Task: estimate the r2SCAN+rVV10 result for wurtzite GaN with Mg on 8.33% of the cation sites and Hf on 8.33% of the cation sites (stress-free, one quasi-random Ga40Mg4Hf4N48 cell, uniform polarization reversal through the layered hexagonal structure).
Answer: cell volume per cation at the saddle point 22.73 Å^3, c/a ratio at the saddle point 1.382 and computed energy gap (at the transition state) 1.77 eV

Q: What does r2SCAN+rVV10 give for the polar Pca2₁ phase of HfO₂ doped with N on 6.25% of anion sites and compensated by vacancies on 3.12% of O sites (unstressed, Hf₃₂O₅₈N₄ simulation cell, uniform polarization switching through a tetragonal intermediate structure) (remark: the tetragonal structure is distorted)?
A: The cell volume per cation at the saddle point is 33.10 Å^3 and the computed energy gap (at the transition state) is 4.00 eV.

Q: What does r2SCAN+rVV10 give for wurtzite Al0.75Sc0.25N with Mg on 2.08% of the cation sites and O on 2.08% of the anion sites (stress-free, one quasi-random Al35Sc12MgN47O cell)?
A: The volume/cation is 22.50 Å^3, the unit-cell c/a ratio is 1.554 and the average internal parameter u is 0.3908.

Task: estimate the r2SCAN+rVV10 result for Zn-Hf codoped zincblende AlN with 16.7% and 16.7% of the cations replaced, respectively (fully relaxed Al₃₂Zn₈Hf₈N₄₈ supercell, one special quasi-random structure).
Answer: volume/cation 22.67 Å^3

Task: estimate the r2SCAN+rVV10 result for the polar Pca2₁ phase of ZrO₂ with 6.25 cat.% Ge ((001) film, biaxial strain ε = +2%, one quasi-random cation arrangement in a Zr₃₀Ge₂O₆₄ cell).
Answer: volume/cation 34.81 Å^3, mean displacement of the anions along the polar axis from the cubic fluorite positions 0.202 Å and average biaxial film stress σf (compressive negative) 6.9 GPa

Task: estimate the r2SCAN+rVV10 result for wurtzite AlN with Sc on 41.7% of the cation sites, with the dopants confined to every second basal plane (stress-free, Al28Sc20N48 cell).
Answer: volume/cation 23.87 Å^3, unit-cell c/a ratio 1.554 and average internal parameter u 0.3902

Task: estimate the r2SCAN+rVV10 result for wurtzite ZnO with Mg on 50% of the cation sites ((0001) film at +1% biaxial strain, one quasi-random Zn24Mg24O48 cell).
Answer: volume/cation 23.61 Å^3, unit-cell c/a ratio 1.546, average internal parameter u 0.3914 and average biaxial film stress σf (compressive negative) 1.9 GPa

Task: estimate the r2SCAN+rVV10 result for the polar Pca2₁ phase of Hf₀.₅Zr₀.₅O₂ with 6.25 cat.% Ce ((111) epitaxial film, +2% biaxial strain, alloy modeled by one Hf₁₅Zr₁₅Ce₂O₆₄ SQS, polarization reversal of 32 formula units along the lowest path found without constraints) (remark: the saddle is unconfirmed).
Answer: cell volume per cation at the saddle point 34.40 Å^3 and computed energy gap (at the transition state) 2.41 eV

Task: estimate the r2SCAN+rVV10 result for wurtzite AlN with Gd on 8.33% of the cation sites ((0001) film at -3% biaxial strain, one quasi-random Al44Gd4N48 cell, uniform polarization reversal through the layered hexagonal structure) (remark: 4f levels left out).
Answer: cell volume per cation at the saddle point 21.87 Å^3, c/a ratio at the saddle point 1.739 and computed energy gap (at the transition state) 2.73 eV

Q: What does r2SCAN+rVV10 give for Lu-doped wurtzite GaN with Lu on 25% of cation sites (zero stress, single Ga₃₆Lu₁₂N₄₈ SQS, homogeneous polarization switching via the nonpolar h-BN-like phase)?
A: The cell volume per cation at the saddle point is 24.20 Å^3, the c/a ratio at the saddle point is 1.354 and the computed energy gap (at the transition state) is 1.52 eV.

Task: estimate the r2SCAN+rVV10 result for tetragonal (P42/nmc) ZrO2 with Al on 6.25% of the cation sites, Ce on 3.12% of the cation sites and compensating vacancies on 1.56% of the O sites (stress-free, one quasi-random Zr29Al2CeO63 cell).
Answer: volume/cation 33.78 Å^3

Task: estimate the r2SCAN+rVV10 result for Hf₀.₅Zr₀.₅O₂, tetragonal, S.G. P42/nmc, 37.5% of cation sites occupied by Sn (fully relaxed Sn₁₂Hf₁₀Zr₁₀O₆₄ supercell, one special quasi-random structure).
Answer: volume/cation 34.28 Å^3

Task: estimate the r2SCAN+rVV10 result for wurtzite ZnO with Li on 25% of the cation sites and In on 25% of the cation sites (stress-free, one quasi-random Zn24Li12In12O48 cell).
Answer: volume/cation 24.16 Å^3, unit-cell c/a ratio 1.531 and average internal parameter u 0.3964

Q: What does r2SCAN+rVV10 give for antipolar orthorhombic (Pbca) HfO2 with V on 12.5% of the cation sites and N on 6.25% of the anion sites (stress-free, one quasi-random Hf28V4O60N4 cell)?
A: The volume/cation is 32.24 Å^3.

Task: estimate the r2SCAN+rVV10 result for layered hexagonal (held flat) AlN with Mg on 16.7% of the cation sites and V on 8.33% of the cation sites (stress-free, one quasi-random Al36Mg8V4N48 cell).
Answer: volume/cation 20.05 Å^3 and unit-cell c/a ratio 1.244

Task: estimate the r2SCAN+rVV10 result for halite-type AlN with neodymium replacing 8.33% of the host cations (fully relaxed Al₄₄Nd₄N₄₈ supercell, one special quasi-random structure).
Answer: volume/cation 18.42 Å^3

Task: estimate the r2SCAN+rVV10 result for wurtzite AlN with Zn on 25% of the cation sites and V on 12.5% of the cation sites (stress-free, one quasi-random Al30Zn12V6N48 cell).
Answer: volume/cation 21.66 Å^3, unit-cell c/a ratio 1.603 and average internal parameter u 0.3803

Q: What does r2SCAN+rVV10 give for layered hexagonal ZnO alloyed with Li and Sc (25% and 25% of the cation sublattice, respectively), flat layers imposed (fully relaxed Zn₂₄Li₁₂Sc₁₂O₄₈ supercell, one special quasi-random structure)?
A: The volume/cation is 22.89 Å^3 and the unit-cell c/a ratio is 1.249.

Q: What does r2SCAN+rVV10 give for wurtzite AlN with In on 25% of the cation sites, with the dopants filling adjacent basal planes in turn (stress-free, Al36In12N48 cell, lowest unconstrained path found for polarization reversal in 48 formula units)?
A: The cell volume per cation at the saddle point is 23.64 Å^3, the c/a ratio at the saddle point is 1.659 and the computed energy gap (at the transition state) is 1.68 eV.

Task: estimate the r2SCAN+rVV10 result for polar orthorhombic Hf₀.₅Zr₀.₅O₂ (space group 29) with cation-site Ca at 6.25% and compensating O vacancies on 3.12% of the O sublattice (fully relaxed Hf₁₅Zr₁₅Ca₂O₆₂ supercell, one special quasi-random structure).
Answer: volume/cation 33.84 Å^3 and mean displacement of the anions along the polar axis from the cubic fluorite positions 0.263 Å

Task: estimate the r2SCAN+rVV10 result for wurtzite-type GaN with zinc substituted on 25% and molybdenum on 8.33% of the cation sites (fully relaxed Ga₃₂Zn₁₂Mo₄N₄₈ supercell, one special quasi-random structure).
Answer: volume/cation 23.40 Å^3, unit-cell c/a ratio 1.621 and average internal parameter u 0.3757

Task: estimate the r2SCAN+rVV10 result for ZrO₂:Ge in the polar orthorhombic phase at 12.5% cation substitution, the dopants filling adjacent (100) cation planes in turn (fully relaxed Zr₂₈Ge₄O₆₄ supercell).
Answer: volume/cation 33.49 Å^3 and mean displacement of the anions along the polar axis from the cubic fluorite positions 0.208 Å

Q: What does r2SCAN+rVV10 give for polar orthorhombic HfO₂ (space group 29) with cation-site In at 18.8% and compensating O vacancies on 4.69% of the O sublattice (fully relaxed Hf₂₆In₆O₆₁ supercell, one special quasi-random structure)?
A: The volume/cation is 33.46 Å^3 and the mean displacement of the anions along the polar axis from the cubic fluorite positions is 0.215 Å.

Q: What does r2SCAN+rVV10 give for Pca2_1 HfO₂:Si with 3.12% Si on the cation sublattice and 1.56% uncompensated O vacancies on the O sublattice (stress-free, single Hf₃₁SiO₆₃ special quasirandom structure, lowest-barrier path found without constraints for polarization reversal in 32 formula units) (remark: the saddle is unconfirmed)?
A: The cell volume per cation at the saddle point is 34.72 Å^3 and the computed energy gap (at the transition state) is 2.04 eV.